* MgScGaO₄ (#160), +1.5% biaxial strain in the (0001) plane: GGA-PBEsol hole effective mass (harmonic mean over directions) 1.419 mₑ, elastic strain energy 4.282 meV per atom, mean biaxial stress (tension positive) 4.048 GPa
* KLaHf₂O₆ (#38), started as Amm2: GGA-PBE hole effective mass (harmonic mean over directions) 1.387 mₑ
* cubic tungstia, -1.5% uniaxial strain along [001]: GGA-PBEsol (remark: doubtful) hole effective mass (harmonic mean over directions) 1.691 mₑ
* ordered Hf₀.₅Zr₀.₅O₂ (#12), on the lattice of HfTiO4: GGA-PBE (remark: doubtful) hole effective mass (harmonic mean over directions) 4.295 mₑ
* ordered ZnSn₀.₅Si₀.₅O₃ (#146), +1.6% biaxial strain in the (0001) plane: GGA-PBEsol hole effective mass (harmonic mean over directions) 2.333 mₑ, elastic strain energy 6.515 meV per atom, mean biaxial stress (tension positive) 6.600 GPa
* MgZnPI (#156), at 4 GPa: GGA-PBEsol hole effective mass (harmonic mean over directions) 0.547 mₑ
* PbZnSeTe (#160): GGA-PBE hole effective mass (harmonic mean over directions) 0.515 mₑ
* NaAgF₂ (#123): GGA-PBEsol (remark: doubtful: the gap is so narrow that the bands may be inverted) hole effective mass (harmonic mean over directions) 1.248 mₑ
* InLi7O4 (C2/m): GGA-PBE (remark: doubtful) hole effective mass (harmonic mean over directions) 4.050 mₑ
* disilicon dinitride oxide (#36): PBE+D3 hole effective mass (harmonic mean over directions) 2.377 mₑ
* Ba₂ZrSnO₆ (#123), +0.5% biaxial strain in the (001) plane: rSCAN hole effective mass (harmonic mean over directions) 1.248 mₑ
* GaVO4 (Cmmm): LDA (VWN) hole effective mass (harmonic mean over directions) 1.980 mₑ
* HfPtS₄ (#10): PBE+D3(BJ) hole effective mass (harmonic mean over directions) 0.572 mₑ
* aluminium thiophosphate (#82): GGA-PBEsol hole effective mass (harmonic mean over directions) 0.889 mₑ
* GeSi₁₁ (#5), +2.25% shear strain between [100] and [010]: r²SCAN hole effective mass (harmonic mean over directions) 0.218 mₑ, elastic strain energy 2.621 meV per atom, shear stress 1.836 GPa
* ZnSnO₂ (#129): PBE+D3(BJ) hole effective mass (harmonic mean over directions) 0.656 mₑ
* Ge2SSe, sheet: GGA-PBE hole effective mass (harmonic mean over directions) 0.333 mₑ, mean in-plane stiffness (2D Young's modulus) 19.97 N/m
* YSc4InN6 (C2/m): GGA-PBE hole effective mass (harmonic mean over directions) 0.460 mₑ
* ordered Mg₀.₅Zn₀.₅SiO₃ (#8), -1% uniaxial strain along [010]: optB88-vdW (remark: doubtful) hole effective mass (harmonic mean over directions) 2.041 mₑ
* CuInC₂O₆ (#148): GGA-PBEsol (remark: doubtful) hole effective mass (harmonic mean over directions) 4.587 mₑ
* Al5P4As (Imm2), -3% uniaxial strain along [100]: GGA-PBEsol hole effective mass (harmonic mean over directions) 0.407 mₑ, elastic strain energy 7.461 meV per atom, uniaxial normal stress (compression negative) -3.810 GPa
* ordered Hf₀.₅Zr₀.₅GeO₄ (#82), -0.8% biaxial strain in the (001) plane: GGA-PBEsol (remark: doubtful) hole effective mass (harmonic mean over directions) 1.447 mₑ
* ordered ZnS₀.₅Se₀.₅ (#156), +2.25% biaxial strain in the (0001) plane, other dimensions held: r²SCAN hole effective mass (harmonic mean over directions) 0.378 mₑ, elastic strain energy 10.34 meV per atom, mean biaxial stress (tension positive) 3.497 GPa
* WSSe, ultrathin sheet, -1% biaxial strain in its plane: GFN1-xTB (tight binding) hole effective mass (harmonic mean over directions) 0.788 mₑ, elastic strain energy 2.372 meV per atom, average in-plane stress (tensile positive) -1.316 N/m
* PbCdSSe (#160): r²SCAN+D3(BJ) hole effective mass (harmonic mean over directions) 0.446 mₑ
* Ta₃VO₁₀ (#6), at 20 GPa: GGA-PBEsol hole effective mass (harmonic mean over directions) 2.105 mₑ
* Al₆P₃As₂Sb (#156): PW91 hole effective mass (harmonic mean over directions) 0.283 mₑ
* ordered Cd₀.₅Zn₀.₅Te (#160), -1% uniaxial strain along [11-20]: GLLB-SC hole effective mass (harmonic mean over directions) 0.194 mₑ
* Na6SiWO8 (P2), +0.5% biaxial strain in the (100) plane: r²SCAN (remark: doubtful) hole effective mass (harmonic mean over directions) 3.207 mₑ
* ordered Cd₀.₂₅Mg₀.₅Zn₀.₂₅S₀.₇₅Se₀.₂₅ (#8), +2.4% biaxial strain in the (001) plane: PBEsol+D3(BJ) hole effective mass (harmonic mean over directions) 0.466 mₑ, elastic strain energy 3.813 meV per atom, mean biaxial stress (tension positive) 1.151 GPa
* B₂NP (#25), at 1 GPa: rev-vdW-DF2 (remark: doubtful) hole effective mass (harmonic mean over directions) 0.477 mₑ
* CaCrCl₅ (#15): GGA-PBEsol (remark: doubtful) hole effective mass (harmonic mean over directions) 2.940 mₑ